Simulation summary

Calculations on CH3 on the Al-terminated (110) surface of Al3Ta precovered with 17.2 F/nm² (1.4 nm² surface supercell) with rev-vdW-DF2 (remark: the surface itself rearranges; the layer rearranges into a lower form than its reference; an adsorbed state may be short-lived; the layer has a lower arrangement that the search missed; may include a further rebuilding of the surface; the layer is metastable) yield a minimum adsorbate–surface C–Al distance of 1.93 Å and a r(C–H) within the adsorbate of 1.10 Å.